HSE06 gives strontium hafnium oxide (Ima2) a calculated band gap of 4.74 eV. Measurements on SrHfO3 (cubic perovskite, Pm-3m) find a band gap of 6.1 eV. HSE06 predicts that Fe$_2$Ir$_4$Pt$_3$ (C2/m) (remark: not the ground state) has a density of states N(E) averaged over approximately E$_F$ ± 0.4 eV of 0.610 states/eV per atom, a spin polarization near the Fermi level of -5.42 % and a highest spin magnetic moment among all atomic sites of 3.650 μB. HISS predicts that a (0 0 1)-oriented Cd$_4$SnSe$_5$ surface (I4/mmm) (14.2 Å film) has a calculated band gap of 0.00 eV. r2SCAN predicts that a (1 1 1)-oriented Fe$_2$Rh$_6$B surface (Fm$\bar{3}$m) (17.9 Å film) has a γ$_{surf}$ of 2.19 J m-2. PBE0-1/3 gives a neutral Vac$_\text{Ag}$ center in KAgCl$_3$ (C2/c) (30-atom cell) a calculated maximum gap around the Fermi energy of 3.523 eV and a calculated energy separation between the highest filled and lowest empty states of 0.000 eV. PBEsol predicts that SrAgAuSnSe$_4$ (C2) has a calculated band gap of 0.00 eV. PBEsol predicts that SnSi$_5$C$_2$ (Pmm2) has a volume per atom of 14.5 Å^3/atom. r2SCAN predicts that SnGe$_4$ (I4$_1$/a) has a density of states N(E) averaged over approximately E$_F$ ± 0.2 eV of 0.007 states/eV per atom. LDA gives calcium metaplumbate (Pnma) (remark: doubtful: it includes the strain energy of another functional's geometry) an enthalpy of formation of -2.09 eV per atom. r2SCAN predicts that a (1 0 1)-oriented BaScAs surface (P4/nmm) (11.9 Å film) has a γ$_{surf}$ of 0.86 J m-2. r²SCAN+D3(BJ) predicts that a Hg$_\text{In}$ center in InSb$_3$SeTe$_5$ (R3m) (1 in 4) has a density of states N(E) averaged over approximately E$_F$ ± 0.4 eV of 0.219 states/eV per atom. HSE06 gives Cd2SnSe3S (P1) a mean separation ⟨d⟩ between sulfur and its 3 closest neighbors of 2.517 Å. PET-MAD-S 1.6+D3(BJ) (machine-learned potential) predicts that a nanosheet of chromium disulfide (R3m) (1 layer) has a cleavage energy E$_{cl}$ of 0.39 J m-2. LDA gives a Sb$_\text{S}$ center (site 4 of 4) in TaS$_4$ (C2/c) (6.25% Sb) a calculated energy separation between the highest filled and lowest empty states of 0.000 eV. r2SCAN gives CdBeHg$_2$Te$_4$ (I$\bar{4}$2m) a calculated band gap of 0.73 eV. r2SCAN gives the (100) surface of YAgS2 (P2/m) (13.0 Å film) a calculated band gap of 2.39 eV.